Simulation summary

According to r2SCAN meta-GGA, the (100) surface of RuCoNi (C2/m) (5.2 Å film) has an average nearest-neighbor distance of 2.525 angstrom, a separation of the film's two opposite outermost atomic planes of 3.458 angstrom and a shortest interatomic distance of 2.520 angstrom.

At the r2SCAN meta-GGA level, the (0001) surface of Ag₃Te (P6₃/mmc) (thickness t = 4.7 Å) shows an average nearest-neighbor distance of 2.843 angstrom, a separation of the film's two opposite outermost atomic planes of 2.735 angstrom and a shortest interatomic distance of 2.750 angstrom.

According to HSE06 hybrid DFT, the (010) surface of Rb₂TiBr₄I₂ (C2/m) (thickness t = 3.7 Å) has an average nearest-neighbor distance of 2.787 angstrom, a separation of the film's two opposite outermost atomic planes of 3.545 angstrom and a shortest interatomic distance of 2.506 angstrom.

At the r2SCAN meta-GGA level, the (100) surface of KAuBr3 (C2/m) (21.5 Å film) shows an average nearest-neighbor distance of 2.626 angstrom, a separation of the film's two opposite outermost atomic planes of 21.36 angstrom and a shortest interatomic distance of 2.424 angstrom.

According to r2SCAN+D3(BJ), a sheet of BaRh2F12 (P-1) (2 layers) has an average nearest-neighbor distance of 1.921 angstrom, a vertical height h between the lowest and highest atoms of 16.23 angstrom and an average layer-to-layer distance of 8.639 angstrom.

According to r2SCAN meta-GGA, the (112̄0) surface of KCrSeTe (R3m) (thickness t = 7.9 Å) has an average nearest-neighbor distance of 2.702 angstrom, a separation of the film's two opposite outermost atomic planes of 6.826 angstrom and a shortest interatomic distance of 2.419 angstrom.

At the r2SCAN meta-GGA level, the (100) surface of CoPTe (Pmn21) (9.0 Å film) shows an average nearest-neighbor distance of 2.266 angstrom, a separation of the film's two opposite outermost atomic planes of 7.813 angstrom and a shortest interatomic distance of 2.136 angstrom.

At the r2SCAN meta-GGA level, the (100) surface of K₂PdTe₂ (Immm) (thickness t = 10.0 Å) shows an average nearest-neighbor distance of 2.929 angstrom, a separation of the film's two opposite outermost atomic planes of 8.208 angstrom and a shortest interatomic distance of 2.541 angstrom.